First-principles data

| compound | space group | functional | calculated energy band gap [eV] |
|---|---|---|---|
| C12H14Br2N2PdS | P-1 | HSE06 hybrid DFT | 3.6 |
| Li2UGeSe4 | P2/m | HSE06 hybrid DFT | 1.6 |
| Rb2Ce2CdSe6 | C2/m | HSE06 hybrid DFT | 1.9 |
| ordered Sr0.5Ca0.5Te2 | P4/nbm | HSE06 hybrid DFT | 0.8 |
| CuNb4S8 | P63/mmc | HSE06 hybrid DFT | 0.0 |
| BaSr5O6 | C2/m | HSE06 hybrid DFT | 4.4 |
| Cs2NaLi3As2 | Pm | HSE06 hybrid DFT | 1.2 |
| Y2(CN2)NI | Cmmm | HSE06 hybrid DFT | 2.8 |